## Si vacancy with added H near the interface of SiO2 on Si(001) (model 3), 3.4 Å into the Si from interface 1
HISS results
remark: one site in one model; a nearby site is lower; a lower state of another sort isn't counted; includes a wider rearrangement of the stack; not checked against measurements
ΔE_rxn for passivation (ref. molecular H₂, E_F at Si midgap, neg. = exothermic): -0.63 eV

## oxygen-vacancy–hydrogen complex near the interface of an amorphous HfO₂ film on amorphous InGa₃Zn₂O₈, 2.0 Å into the amorphous HfO2 from interface 1
HSE06 results
remark: one site in one model; includes a wider rearrangement of the stack; a lower structure may be missing; the passivant doesn't stay bonded at the defect; not checked against measurements
defect passivation energy, H₂ molecule reference, mid-gap Fermi level of amorphous InGa₃Zn₂O₈ (negative = energy released): -2.67 eV

## W on Ga's site with added H near the interface of amorphous Al2O3 on amorphous InGaZnO4, 6.7 Å into the amorphous InGaZnO4 from interface 1
HISS results
remark: one site in one model; includes a wider rearrangement of the stack; not checked against measurements
defect passivation energy, H₂ molecule reference, mid-gap Fermi level of amorphous InGaZnO₄ (negative = energy released): -1.87 eV

## a C dangling bond (backed by three Si) with added H near the interface of nitrided SiO2 on the polar faces of 4H-SiC, 1.0 Å into the 4H-SiC from interface 2, the C face, (000-1), of 4H-SiC against nitrided SiO2
HISS results
remark: one site in one model; a lower structure may be missing; the same calculation in HSE06 missed its lab check
passivation reaction energy referenced to H₂ molecules, with the Fermi level at midgap of 4H-SiC (negative = exothermic): -2.08 eV